Computed values

According to r2SCAN+rVV10, 5 Mo atoms clustered on an α-cristobalite SiO2(101) surface having 4.9 single surface hydroxyls (one OH per Si) per nm² (lowest heaped or upright form) (remark: may include a change of the surface itself) has a shortest Mo-Mo internuclear distance in the cluster of 2.23 angstrom, a shortest adsorbate–O(surface) distance of 2.13 angstrom, a Bader charge transfer from the cluster to the support (positive when the cluster loses electrons) of 0.88 e, a Σm_Hirshfeld over the cluster atoms (spin only) of 0.0 μ_B and an E_adh, frozen free-cluster reference (positive = bound) of 2.93 eV.

According to HSE06 on r2SCAN geometries, an O atom (bonded to 3 In; 3.44 Å from the defect) at interstitial H (charge -1; as a hydroxyl; nearest metals Ga at 2.4 Å, In at 2.8 Å, In at 2.8 Å, Ga at 2.9 Å and Zn at 2.9 Å) in reduced-density amorphous InGaZnO4 (ρ = 5.53 g cm⁻³) (remark: such values missed their lab check; a learned potential made the glass; it may ionize in a larger cell; metals trap two of the electrons, and in HSE06 such forms are almost never as stable as charge +1; includes a lasting rearrangement of the glass) has a NQCC C_Q for ¹⁷O of 5.04 MHz.